Calculated properties

- ionizing electron–molecule collision e + Bi(OH) → OH + Bi⁺ + 2e in the gas phase: PBE0-D3(BJ)//ωB97X-D3(BJ) (remark: not checked against measurements; an atom's spin-orbit lowering may be too small) reaction threshold energy from thermochemistry at 0 K 10.06 eV
- gas-phase dissociative electron attachment e⁻ + Rh(hfac)(cod) → Rh(hfac)⁻ + cod, cod: 1,5-cyclooctadiene, hfac: hexafluoroacetylacetonato: B2GP-PLYP-D3(BJ)//ωB97X-D3(BJ) (remark: not checked against measurements) reaction threshold energy from thermochemistry at 0 K 2.81 eV